Crystal	Symmetry	System	Functional	Wavenumber below which vibrational modes carry 50% of the heat current [1/cm]	Wavenumber below which vibrational modes carry 90% of the heat current [1/cm]
Zn₃WN₄	No. 31	at 600 K	r2SCAN	63	151